{"formula": "Ca(VO)2(PO4)2", "sg": "Fdd2", "case": "temperature: 600", "xc": "HSE06", "four-phonon scattering fraction for heat-carrying phonons at 600 K (BTE, HSE06) [%]": 28.3, "Λ_50 at 600 K (phonon BTE, HSE06) [nm]": 8.3}